* monoclinic As2Se2S (C2/m), mobile holes (h⁺): r²SCAN+SOC (remark: The undoped crystal's own electrons and holes change the coefficient by 10 μV/K or more up to 10¹⁸ per cm³ at 600 K and up to 10¹⁹ at 900 K, and the second set's often at heavier doping and lower temperature too. Those values, of which some even have their sign reversed, hang on the gap, and on giving electrons and holes the same relaxation time. r2SCAN usually makes a gap too narrow. HSE06 gives these bands a gap of 1.08 eV) S at carrier concentration 1e+18 cm⁻³ and T = 600 K 644 uV/K, S at carrier concentration 1e+19 cm⁻³ and T = 600 K 456 uV/K, S at carrier concentration 1e+20 cm⁻³ and T = 600 K 265 uV/K, S at carrier concentration 1e+21 cm⁻³ and T = 600 K 96 uV/K
* tetragonal ordered ZnSn0.5Ge0.5N2 (I-4), at 300 K: r2SCAN wavenumber below which modes carry 50% of the heat in a polycrystal with 100 nm grains 98 cm-1, wavenumber below which modes carry 90% of the heat in a polycrystal with 100 nm grains 191 cm-1
* hexagonal TaLiO2 (P63/mmc), at 600 K: r2SCAN κ_lat (a axis) 15 W m⁻¹ K⁻¹, lattice thermal conductivity along the b axis 15 W m⁻¹ K⁻¹, κ_L along c 3.3 W m⁻¹ K⁻¹
* monoclinic TaScSr2S6 (P21/c), mobile holes (h⁺): r²SCAN+SOC (remark: The undoped crystal's own electrons and holes change the coefficient by 10 μV/K or more up to 10¹⁸ per cm³ at 900 K, and the second set's often at heavier doping and lower temperature too. Those values hang on the gap, and on giving electrons and holes the same relaxation time. r2SCAN usually makes a gap too narrow. HSE06 gives these bands a gap of 1.62 eV) S at carrier concentration 1e+18 cm⁻³ and T = 300 K 462 uV/K, S at carrier concentration 1e+19 cm⁻³ and T = 300 K 271 uV/K, S at carrier concentration 1e+20 cm⁻³ and T = 300 K 116 uV/K, S at carrier concentration 1e+21 cm⁻³ and T = 300 K 56 uV/K